When BaSeWO6 (space group P3) is calculated with MS0, the formation energy from the elements is -2.09 eV per atom.

We ran EAM (force field) on Ti$_3$Mo$_2$ (space group #166) (biaxial ε$_∥$ = +2%, (0001) plane) and found that its frequency of the lowest Γ-point optical mode (negative values denote imaginary frequencies) is 162.7 cm-1.

We ran PET-OMat-S (machine-learned potential) on Mo$_3$AsP$_2$ (space group #187) and found that its frequency of the lowest Γ-point optical mode (negative values denote imaginary frequencies) is 144.7 cm-1.

We ran r²SCAN on W$_2$TiSiC$_4$ (space group #156) (biaxial ε$_∥$ = +2%, (0001) plane) (remark: without LO-TO splitting) and found that its highest phonon wavenumber at q = 0 (without LO–TO splitting) is 687 cm-1.

When SrCaMg$_4$P$_2$As$_2$ (space group #8) is calculated with r²SCAN, the volumetric mass density is 3.114 g cm⁻³, the average nearest-neighbour interatomic distance is 2.707 Å, the unit-cell parameter a is 16.21 Å, the cell parameter along the b axis is 4.326 Å, the c is 7.486 Å and the angle β between the conventional lattice vectors a and c is 117.5 °.

We ran PBEsol on Co$_4$SiGe (space group #123) (remark: doubtful) and found that its net spin moment is 0.14 μ_B/atom.

When Cd$_6$Si$_2$N (space group #225) (using the Mg$_6$Si$_2$N cell parameters) is calculated with r²SCAN, the average nearest-neighbour interatomic distance is 2.394 Å and the d$_{avg}$ (Cd site to first-shell neighbours) is 2.224 Å.

When SrZn$_2$AlSi (space group #44) is calculated with HSE06 (remark: without LO-TO splitting), the highest phonon wavenumber at q = 0 (without LO–TO splitting) is 343 cm-1.

When BAl$_2$As$_2$Sb (space group #6) is calculated with PBEsol, the electron band mass is 0.35 m_0.

We ran PBEsol on AuHg$_2$InTe$_4$ (space group #121) and found that its VRH shear modulus G is 15.14 GPa, its E$_{Hill}$ is 40.91 GPa, its elastic stiffness c11 is 57.52 GPa, its elastic stiffness c12 is 40.14 GPa, its elastic stiffness c13 is 40.13 GPa and its elastic stiffness c33 is 57.28 GPa.

When In2GaP2Sb (space group I-4m2) is calculated with PBEsol, the bulk modulus is 60 GPa.

When NiAuAl$_2$ (space group #156) is calculated with PBEsol, the formation energy from the elements is -0.15 eV per atom.